Simulation summary

Task: estimate the r2SCAN+rVV10 result for R-3m PdCoO2(0001) on P-4m2 InGaSb2(100) [zincblende (110)] (remark: this method failed a lab check: work of separation).
Answer: interfacial work of separation 2.97 J m⁻²

Task: estimate the r2SCAN+rVV10 result for a film of tetragonal Sn(101) on hexagonal BaAg$_5$(10-10).
Answer: interfacial work of separation 1.35 J m⁻², minimum interfacial distance 2.84 Å and work function of the film minus that of the substrate 1.25 eV

Task: estimate the r2SCAN+rVV10 result for Fm-3m ScN(100) on P63/mmc MoSe2(0001).
Answer: interfacial work of separation 0.493 J m⁻², minimum interfacial distance 3.08 Å and interface dipole potential -0.359 eV

Task: estimate the r2SCAN+rVV10 result for a film of tetragonal MoO$_2$(100) on rhombohedral RbNdSe$_2$(10-14) (remark: this method failed a lab check: work of separation).
Answer: interfacial work of separation 0.737 J m⁻²

Q: What does r2SCAN+rVV10 give for a film of cubic ScS(100) on cubic GaAs(100) (remark: this method failed a lab check: work of separation)?
A: The interfacial work of separation is 0.891 J m⁻².

Q: What does r2SCAN+rVV10 give for the Mo$_2$N(100) (anti-anatase type)/W(110) interface?
A: The interfacial work of separation is 4.57 J m⁻², the adhesion work (no more than twice the surface energy of the metal) is 4.57 J m⁻², the θ$_c$ is 80.2 ° and the equilibrium interface separation d$_{eq}$ is 2.27 Å.

Q: What does r2SCAN+rVV10 give for a film of bcc Mo(110) on hcp Lu(10-11)?
A: The interfacial work of separation is 3.63 J m⁻², the minimum interfacial distance is 2.77 Å and the work function of the film minus that of the substrate is 1.24 eV.

Q: What does r2SCAN+rVV10 give for a film of WC-type MoP(0001) on antifluorite Na$_2$O(111), lattice match 2 (remark: this method failed a lab check: work of separation)?
A: The interfacial work of separation is 0.705 J m⁻².

Q: What does r2SCAN+rVV10 give for a film of tetragonal ZrH$_2$(112) on cubic YPo(100)?
A: The interfacial work of separation is 0.944 J m⁻², the minimum interfacial distance is 2.28 Å and the work function of the film minus that of the substrate is -0.143 eV.

Q: What does r2SCAN+rVV10 give for a film of orthorhombic Fe$_3$C(010) on trigonal BaMg$_2$As$_2$(0001) (remark: this method failed a lab check: work of separation)?
A: The interfacial work of separation is 1.28 J m⁻².

Task: estimate the r2SCAN+rVV10 result for a film of fcc Al(111) on cubic ZrO$_2$(111) (remark: this method failed a lab check: work of separation).
Answer: interfacial work of separation 1.00 J m⁻²

Q: What does r2SCAN+rVV10 give for the N-terminated TaN(0001) (tungsten carbide structure)/Ni(111) interface?
A: The interfacial work of separation is 3.72 J m⁻², the adhesion work (no more than twice the surface energy of the metal) is 3.72 J m⁻², the θ$_c$ is 59.7 ° and the equilibrium interface separation d$_{eq}$ is 1.58 Å.

Q: What does r2SCAN+rVV10 give for a film of fcc Al(111) on monoclinic Zn$_2$V$_2$O$_7$(110) (remark: this method failed a lab check: work of separation)?
A: The interfacial work of separation is 1.25 J m⁻².

Q: What does r2SCAN+rVV10 give for a film of C15 ZrW$_2$(110) on fcc Cu(110), lattice match 4?
A: The interfacial work of separation is 4.16 J m⁻², the minimum interfacial distance is 2.42 Å and the work function of the film minus that of the substrate is -0.811 eV.

Q: What does r2SCAN+rVV10 give for a film of cubic SrTiO$_3$(110) on orthorhombic MoO$_3$(100)?
A: The interfacial work of separation is 0.343 J m⁻², the minimum interfacial distance is 2.70 Å and the interface dipole potential is -0.276 eV.

Task: estimate the r2SCAN+rVV10 result for Pm-3n V3Si(100) on Fm-3m TiC(100).
Answer: interfacial work of separation 3.32 J m⁻², minimum interfacial distance 2.00 Å and work function of the film minus that of the substrate -0.243 eV